According to hybrid DFT (HSE06), trigonal SnGe (tin germanide) in P-3m1, no. 164 has a density of states within about 0.2 eV of the Fermi energy of 0.139 states/eV per atom.

According to DFT-PBEsol, stannite ZnCu2GeSe4 in I-42m, no. 121 (+1.8% shear, axes [001] and [100]) has a minimum optical phonon frequency ω_min at the Γ point (imaginary modes negative) of 59.24 1/cm.

At the DFT-PBEsol level, triclinic HgAsAlSeTe3 in P1, no. 1 shows a volume per atom of 30.2 Å^3/atom.

At the DFT-PBEsol level, SrN3I in P21/m (remark: doubtful) shows a hole effective mass mh* harmonically averaged over directions of 0.802 m0.

At the MACE-MPA-0 (machine-learned potential) level, tetragonal ZrTiPd intermetallic in P4/nmm, no. 129 (+1.6% biaxial strain parallel to (001)) (remark: without LO-TO splitting) shows a maximum zone-center phonon frequency (no LO-TO splitting) of 261 1/cm.

At the DFT (r2SCAN) level, Ga7PAs5Sb in R3m shows a volume per atom of 23.2 Å^3/atom.

According to DFT-PBEsol, tetragonal Ta2Co intermetallic in I4/mcm, no. 140 (remark: without LO-TO splitting) has a maximum zone-center phonon frequency (no LO-TO splitting) of 333 1/cm.

According to PET-OMat-S (machine-learned potential), rhombohedral PbCaAgNaCl6 in R3, no. 146 has a volume per atom of 28.1 Å^3/atom.